DFT results

Sb2Se2Te, isolated sheet, +1.5% in-plane biaxial strain | LDA (remark: doubtful) | E_vac − E_VBM: 5.61 eV
lead selenide, isolated sheet | GGA-PBEsol | E_vac − E_VBM: 4.40 eV
tungsten ditelluride, isolated sheet, +3% in-plane biaxial strain | revPBE | E_vac − E_VBM: 4.69 eV
Mo2S3Se, sheet | LDA (remark: doubtful) | E_vac − E_VBM: 6.19 eV
bismuth telluride, isolated sheet, uniaxial strain εxx = +1%, x ∥ shortest lattice vector | RPBE+D3 | E_vac − E_VBM: 5.30 eV
MoSSe, isolated sheet | GGA-PBE (remark: doubtful) | E_vac − E_VBM: 5.24 eV
GeSb2SeTe3, sheet | GGA-PBEsol (remark: doubtful) | E_vac − E_VBM: 4.65 eV
In3Al2GaSe4Te2, isolated sheet, uniaxial strain εxx = +0.75%, x ∥ shortest lattice vector | PBE0@PBE | E_vac − E_VBM: 6.42 eV
Ga4Se3S, isolated sheet, -0.5% in-plane biaxial strain | HSEsol | E_vac − E_VBM: 6.57 eV
Hf3S4Se2, isolated sheet, -0.75% in-plane biaxial strain | HSE06@PBE | E_vac − E_VBM: 6.39 eV
molybdenum diselenide, isolated sheet, -2% in-plane biaxial strain | r²SCAN | E_vac − E_VBM: 5.47 eV
SnPtS3Se, isolated sheet | PBE0@PBE (remark: doubtful) | E_vac − E_VBM: 7.21 eV
WMoS2Se2, isolated sheet, +0.75% in-plane biaxial strain | HSE06@PBE | E_vac − E_VBM: 5.65 eV
BSb, sheet | PW91 | E_vac − E_VBM: 4.51 eV
GeSSe, isolated sheet, at the lattice parameters of SnSSe | HSE06 (remark: doubtful) | E_vac − E_VBM: 7.18 eV
gallium(II) sulfide, isolated sheet, at the lattice parameters of GaSe | r2SCAN+D3(BJ) | E_vac − E_VBM: 6.29 eV
tungsten disulfide, isolated sheet, +1% in-plane biaxial strain | GGA-PBE | E_vac − E_VBM: 5.68 eV
tungsten diselenide, isolated sheet | GGA-PBE | E_vac − E_VBM: 5.10 eV
SnGeTe2, isolated sheet | HSE06 (remark: doubtful) | E_vac − E_VBM: 4.05 eV
SnGeRhVTe6, isolated sheet | PBEsol+U (remark: doubtful) | E_vac − E_VBM: 4.90 eV
Mo2Se3Te, sheet | LDA (remark: doubtful) | E_vac − E_VBM: 5.67 eV
In3SbSe6, sheet | LDA (remark: doubtful) | E_vac − E_VBM: 5.86 eV
SnO, sheet, +2.4% uniaxial strain along a shortest lattice vector | HSEsol | E_vac − E_VBM: 6.05 eV
SnGeBi4Te8, isolated sheet, uniaxial strain εxx = -1%, x ∥ shortest lattice vector | HSE06 | E_vac − E_VBM: 5.09 eV